Calculated properties

Pt2Al3 (P-3m1), (0001) surface, 5.2 Å film
functional: optB86b-vdW
E_vac − E_F: 4.55 eV

orthorhombic Ge2NiPd (Pmc21, no. 26), (010) face, 6.0 Å film
functional: r²SCAN
E_vac − E_F: 4.25 eV

Nb6AsP5 (Imm2), (010) surface, 5.0 Å film
functional: GGA-PBEsol
E_vac − E_F: 4.65 eV

trigonal CrFeSeTe (P3m1, no. 156), (11-20) face, 7.7 Å film
functional: GGA-PBEsol
E_vac − E_F: 4.53 eV

PtTe, (10-10)-oriented film, about 7 Å thick
functional: GGA-PBE
E_vac − E_F: 4.59 eV

tetragonal CoFe2Mn (P4mm, no. 99), (110) face, 6.0 Å film
functional: r²SCAN
E_vac − E_F: 4.68 eV

FeB-type SiZr, (010) face, 9.5 Å film
functional: GGA-PBEsol
E_vac − E_F: 3.60 eV

orthorhombic TiW (Cmmm, no. 65), (010) face, 9.0 Å film
functional: GGA-PBEsol
E_vac − E_F: 4.75 eV

orthorhombic Al2CoCu (Pmn21, no. 31), (100) face, 6.2 Å film
functional: GGA-PBEsol
E_vac − E_F: 4.76 eV

orthorhombic CoFe (Cmmm, no. 65), (100) face, 5.6 Å film
functional: GGA-PBEsol
E_vac − E_F: 4.25 eV

tetragonal CuO (P42/mmc, no. 131), (101) face, 7.6 Å film
functional: GGA-PBEsol
E_vac − E_F: 5.40 eV
measured: CuO (C2/c): work function 5.34 eV (photoemission)

1T-RhTe2, (10-10) face, 13.5 Å film
functional: GGA-PBEsol
E_vac − E_F: 4.72 eV

monoclinic Al4Ni3 (C2/m, no. 12), (001) face, 13.7 Å film
functional: GGA-PBE
E_vac − E_F: 4.40 eV

hexagonal Cu2LiSn (P63/mmc, no. 194), (10-10) face, 7.3 Å film
functional: DFT-LDA
E_vac − E_F: 5.02 eV

MnGe (P213), (001) surface, 7.1 Å film
functional: GGA-PBEsol
E_vac − E_F: 4.27 eV

hexagonal C2SiTa (P63mc, no. 186), (11-20) face, 4.8 Å film
functional: GGA-PBEsol
E_vac − E_F: 4.27 eV